yttrium indium telluride (Y3InTe2) (Immm) by r2SCAN+rVV10 → occupation n_4d per Y atom 2.1, occupied Y 4d band center relative to the Fermi level -2.66 eV, occupation n_5s per In atom 1.2, occupied In 5s band center relative to the Fermi level -5.52 eV, occupation n_5p per In atom 2.6, occupied In 5p band center relative to the Fermi level -1.27 eV
cesium yttrium beryllium fluoride (CsYBe2F8) (R32) by r²SCAN → r2SCAN band gap without spin-orbit coupling 7.52 eV
lanthanum germanide (La3Ge2) (P4/mbm) by r²SCAN → d ln M/d ln V 0.75, bulk modulus 57.6 GPa
AgCuPO4 (Pbca) by r2SCAN+U → average QTAIM charge of Ag 0.72 e, average QTAIM charge of Cu 1.31 e, average QTAIM charge of P 3.86 e, average QTAIM charge of O -1.47 e